Calculated properties

According to r2SCAN+rVV10 with HSE06 band edges, Sn_In in InAl2As3 (space group Cc) has a number of unpaired electrons in the +1 charge state of 0.00, a number of unpaired electrons in the 0 charge state of 1 and a number of unpaired electrons in the -1 charge state of 0.00.
According to r2SCAN+U, a randomly mixed alloy of V1.5Cr0.5O3 (space group C2/c) has an E_form of -2.48 eV/atom.
According to PBE0, the Li_i-La_Hf complex in monoclinic hafnium dioxide (space group P21/c) has a complex binding energy (La_Hf^× + Li_i^• -> (La_Hf-Li_i)^•, > 0 is attractive) of 0.24 eV and a complex binding energy (La_Hf′ + Li_i^• -> (La_Hf-Li_i)^×, > 0 is attractive) of 0.36 eV.
According to DFT (r2SCAN), a (100)-oriented RhSbP surface (space group P21/c) (terminated by Sb over Rh, from the bulk band edges) has an EA of 4.36 eV.